When Mg substituting for Sn in Si2GeSn (P3m1) (11.1% Mg) is calculated with PBEsol, the a is 3.992 angstrom, the lattice constant c is 6.843 angstrom, the doped-site bond distance d<sub>avg</sub>, averaged over the 4 nearest neighbours is 2.542 angstrom and the ΔV/V (per-atom volumes) is -1.152 %.
When a neutral H interstitial in HfZrS2Se2 (Pm) (24-atom cell) is calculated with TPSS, the theoretical largest eigenvalue gap in the neighborhood of the Fermi level is 0.625 eV and the theoretical energy gap between occupied and unoccupied states is 0.000 eV.